Computed values

TiGaB (space group P-6m2) was studied in AM05, where its density of states N(E) averaged over approximately E_F ± 0.4 eV equals 0.228 states/eV per atom. Within MS-B86bl, B2 ScAl (space group Pm-3m) is found to have a density of states N(E) averaged over approximately E_F ± 0.4 eV of 0.476 states/eV per atom. Within DFT-PBEsol, tetragonal CaIn2Zn3 (space group P4/mmm) (remark: doubtful) is found to have a density of states N(E) averaged over approximately E_F ± 0.4 eV of 0.362 states/eV per atom. Within HISS, Nb2WB6 (space group R-3m) is found to have a density of states N(E) averaged over approximately E_F ± 0.4 eV of 0.298 states/eV per atom, a G_H of 209.7 GPa, a modulus of elasticity (Hill average) of 515.9 GPa, a highest zone-center phonon frequency of the computed cell of 895.3 cm-1, a ν_H of 0.230 and a longitudinal sound velocity v_l (polycrystalline) of 8.140 km s⁻¹. Within DFT (LDA), hexagonal ordered Ba0.75Sr0.25GaSi (space group P-6m2) (uniaxial strain ε = -2.25% along [0001]) is found to have a density of states N(E) averaged over approximately E_F ± 0.4 eV of 0.464 states/eV per atom, an elastic strain energy of 3.172 meV/atom and a uniaxial stress (+ tensile, − compressive) of -1.841 GPa. Within vdW-DF-cx, orthorhombic SrNiRuSi2 (space group F222) is found to have a density of states N(E) averaged over approximately E_F ± 0.4 eV of 0.442 states/eV per atom. MgPtCu2 (space group P4/mmm) was studied in DFT-HSE06, where its density of states N(E) averaged over approximately E_F ± 0.4 eV equals 0.188 states/eV per atom and its highest zone-center phonon frequency of the computed cell equals 306.5 cm-1. Within LDA (VWN), orthorhombic TaGa2Co (space group F222) is found to have a density of states N(E) averaged over approximately E_F ± 0.4 eV of 0.715 states/eV per atom. Within DFT-PBEsol, Al3Rh3Ni2PdZn3 (space group Imm2) is found to have a density of states N(E) averaged over approximately E_F ± 0.4 eV of 0.402 states/eV per atom and a highest zone-center phonon frequency of the computed cell of 322.9 cm-1. Within DFT-PBEsol, cubic CuPt3Al8 (space group Pm-3m) is found to have a density of states N(E) averaged over approximately E_F ± 0.4 eV of 0.376 states/eV per atom. Within TM, hexagonal Fe3GaSi2 (space group P6/mmm) (under biaxial strain of +1.6% in the (0001) plane, other dimensions fixed) is found to have a density of states N(E) averaged over approximately E_F ± 0.4 eV of 0.469 states/eV per atom and a largest local magnetic moment (spin contribution) of 1.667 μ_B. Mn8C3N (space group C2/m) was studied in DFT-HSE06 (remark: doubtful), where its density of states N(E) averaged over approximately E_F ± 0.4 eV equals 0.293 states/eV per atom, its spin polarization ratio near the Fermi energy equals -22.80 %, its largest local magnetic moment (spin contribution) equals 3.408 μ_B and its enthalpy of mixing ΔH_mix from the Pnnm end members Mn2N and Mn2C equals 50.67 meV/atom. Pt2B (space group P4/mmm) was studied in DFT-HSE06, where its density of states N(E) averaged over approximately E_F ± 0.4 eV equals 0.225 states/eV per atom, its G_H equals 81.61 GPa, its modulus of elasticity (Hill average) equals 223.2 GPa, its highest zone-center phonon frequency of the computed cell equals 279.9 cm-1 and its ν_H equals 0.367. Within GAM, tetragonal Y2CoPtC (space group P4/mmm) is found to have a density of states N(E) averaged over approximately E_F ± 0.4 eV of 0.545 states/eV per atom. hexagonal ZrNbN2 (space group P-6) (in the ZrWN2 lattice) was studied in WC, where its density of states N(E) averaged over approximately E_F ± 0.4 eV equals 0.413 states/eV per atom. Within OFR2, monoclinic CaLa2CoNi (space group Pm) is found to have a density of states N(E) averaged over approximately E_F ± 0.4 eV of 0.934 states/eV per atom and an enthalpy of mixing ΔH_mix from the Cmmm end members CaLa2Ni2 and CaLa2Co2 of 7.916 meV/atom.